| Crystal | Space group | Case | Method | Result | expt. |
|---|---|---|---|---|---|
| Sr$_{2}$MnFeO$_{6}$ | Fm$\bar{3}$m, cubic | - | DFT-r2SCAN | density ρ 5.68 g/cc; energy relative to the most stable decomposition products 34 meV/atom; atomisation energy per atom 5.27 eV per atom; density of states at the Fermi level 0.10 per eV per atom | - |
| ReNF | Pmn2$_{1}$, orthorhombic | spin-unpolarized | DFT-r2SCAN | density ρ 10.41 g/cc; atomisation energy per atom 5.30 eV per atom; density of states at the Fermi level 0.24 per eV per atom | - |
| WNiB | Pnma, orthorhombic | - | DFT-r2SCAN | density ρ 13.72 g/cc; energy relative to the most stable decomposition products 14 meV/atom; atomisation energy per atom 6.64 eV per atom; density of states at the Fermi level 0.55 per eV per atom | - |
| KSbF$_{6}$ | Cmcm, orthorhombic | - | DFT-PBE | density ρ 2.08 g/cc; energy relative to the most stable decomposition products 13 meV/atom; atomisation energy per atom 3.85 eV per atom | KSbF6 (cubic, Ia-3): density = 3.457 g/cm³ |
| NaF | I4/mcm, tetragonal | - | DFT-PBE | density ρ 1.98 g/cc; atomisation energy per atom 3.78 eV per atom | NaF (Fm-3m): cohesive energy = 181.9 kcal/mol, or 3.944 eV per atom; NaF (NaCl structure, Fm-3m): density = 2.8045 g/cm³ (295 K) |
| KRuBr$_{6}$ | F$\bar{4}$3m, cubic | - | DFT-r2SCAN | density ρ 3.72 g/cc; energy relative to the most stable decomposition products 30 meV/atom; atomisation energy per atom 2.61 eV per atom | - |
| SrPdCl$_{4}$ | I4/mcm, tetragonal | - | r2SCAN+rVV10 | density ρ 3.72 g/cc; energy relative to the most stable decomposition products 34 meV/atom; atomisation energy per atom 3.73 eV per atom | - |
| CaNi2CoO6 | C2/m | - | DFT-r2SCAN | density ρ 4.64 g/cc; energy relative to the most stable decomposition products -20 meV/atom; atomisation energy per atom 4.92 eV per atom | - |
| face-centered cubic Rh | - | - | DFT-PBE | density ρ 12.17 g/cc; energy relative to the most stable decomposition products -1 meV/atom; atomisation energy per atom 5.73 eV per atom; density of states at the Fermi level 1.35 per eV per atom | density = 12.4 g/cm³ (fcc, 298 K), cohesive energy = 5.76 eV per atom (enthalpy of atomization) |
| KZrTiF7 | Cmcm | - | DFT-r2SCAN | density ρ 3.53 g/cc; energy relative to the most stable decomposition products 28 meV/atom; atomisation energy per atom 5.38 eV per atom | - |
| Mg$_{5}$NiMnO$_{8}$ | Immm, orthorhombic | - | DFT-PBE | density ρ 4.12 g/cc; energy relative to the most stable decomposition products 194 meV/atom; atomisation energy per atom 4.82 eV per atom; density of states at the Fermi level 0.09 per eV per atom | - |
| CsAlSbCl7 | P3m1 | - | DFT-PBE | density ρ 2.30 g/cc; energy relative to the most stable decomposition products 29 meV/atom; atomisation energy per atom 3.14 eV per atom | - |
| Li$_{2}$PtAl | F$\bar{4}$3m, cubic | - | DFT-r2SCAN | density ρ 7.21 g/cc; atomisation energy per atom 3.83 eV per atom; density of states at the Fermi level 0.33 per eV per atom | - |
| CsAu3P2H2 | P-3m1 | - | r2SCAN+rVV10 | density ρ 6.60 g/cc; energy relative to the most stable decomposition products 10 meV/atom; atomisation energy per atom 3.24 eV per atom | - |
| CsRbFe$_{2}$Te$_{4}$ | C2, monoclinic | - | r2SCAN+rVV10 | density ρ 4.81 g/cc; energy relative to the most stable decomposition products 0 meV/atom; atomisation energy per atom 3.33 eV per atom | - |
| MnNpF$_{6}$ | I4/m, tetragonal | - | r2SCAN+U | density ρ 4.39 g/cc | - |